When SrAlGe (space group P-6m2) is calculated with MACE-MPA-0 (machine-learned potential), the volume is 25.6 Å³/atom.
When In3B2P2As3 (space group R3m) is calculated with DFT-PBEsol, the volume is 21.0 Å³/atom.
When monoclinic HfTi₇Si₇Ge (space group #6) (under 4.5 GPa) is calculated with DFT-PBEsol, the volume is 14.6 Å³/atom.
We ran DFT-PBEsol on cubic Cd₂HfZrO₆ (space group #225) and found that its volume is 13.5 Å³/atom.
When tetragonal SiSn (space group #119) is calculated with GFN1-xTB (tight binding), the volume is 18.9 Å³/atom.
We ran PBE+U on orthorhombic MnHgVO₄ (space group #63) and found that its volume is 13.7 Å³/atom.
When trigonal CdHgZn₂S₄ (space group #156) ((0001) in-plane biaxial strain of -1%) is calculated with DFT-PBE, the volume is 22.9 Å³/atom.
We ran DFT-PBEsol on tetragonal RbKNb₂O₆ (space group #123) (+0.8% [001] uniaxial strain) and found that its volume is 12.9 Å³/atom.